[r2SCAN+rVV10] InLa4Te2Se in P2/m, No. 10: electrons per atom (filled shells, In 5p) = 2.2, band centre from the Fermi level (filled shells, In 5p) = -0.87 eV, electrons per atom (filled shells, Te 5s) = 1.6, band centre from the Fermi level (filled shells, Te 5s) = -12.00 eV, electrons per atom (filled shells, Te 5p) = 4.4, band centre from the Fermi level (filled shells, Te 5p) = -3.71 eV
[DFT-r2SCAN] Au3GeBi in Imma: interband ε2 (0.5 eV) = 43, interband ε2 (0.75 eV) = 39, interband ε2 (1 eV) = 39, interband ε2 (1.25 eV) = 38, interband ε2 (1.5 eV) = 31, interband ε2 (2 eV) = 22
[DFT-r2SCAN] Au5Sr6Sb in Immm, No. 71: width of hyperbolic range = 0.00 eV, mean interband ε2 from 800 to 2500 nm = 21
[r2SCAN+rVV10] NpHgCl5 in P-1, No. 2: hole mass (at 2° from b) = 16 m_e, hole mass (at 2° from the normal to the bc plane) = 41 m_e
[DFT-r2SCAN] Zn2Cu5Ni in P4/mmm, No. 123: bulk modulus = 157 GPa
[DFT-r2SCAN] GaPtV6 in Amm2, No. 38: nearest neighbours (V–V) = 2.51 Å, nearest neighbours (V–Ga) = 2.56 Å, nearest neighbours (V–Pt) = 2.60 Å
[DFT-r2SCAN] Be4TcTi in F-43m, No. 216: electrons per atom (filled shells, Ti 3d) = 2.7, band centre from the Fermi level (filled shells, Ti 3d) = -1.37 eV, electrons per atom (filled shells, Tc 4d) = 6.0, band centre from the Fermi level (filled shells, Tc 4d) = -1.74 eV
[DFT-r2SCAN] PuK2RbO5 in Immm, No. 71: sizes of spin moments (with spin-orbit coupling, Pu) = 1.02 μB